Calculated properties

Compound	System	Theory	Remark	Bulk-based ionization potential (IP) of the surface with higher E$_{vac}$ [eV]	Ionisation energy from the bulk band edge (face with the lower vacuum level) [eV]
isolated slab with 8 metal-atom layers built from bulk P21/c Hf$_{0.5}$Zr$_{0.5}$O$_2$ in the (110) orientation	planes occupied alternately by Hf and Zr, each termination modified by 1 × (2 N instead of 3 O) in a 38 Å² cell	HSE06 on r²SCAN+rVV10 geometries	this method missed its lab check; the k-mesh can miss a band edge	6.76	6.43